| crystal | method | height of the indium atom over the uppermost atoms of the pristine surface [angstrom] | deviation of the indium atom from the regular lattice position [angstrom] | shortest In–Si distance [angstrom] | shortest In–Mo distance [angstrom] | Bader net atomic charge Q(In) [e] | maximum host-atom displacement [angstrom] |
|---|---|---|---|---|---|---|---|
| In in place of one Si atom 2.3 Å below the Mo/Si-terminated tetragonal MoSi2(110) surface | rev-vdW-DF2 | -2.20 | 0.08 | 2.64 | 2.68 | 0.22 | 0.22 |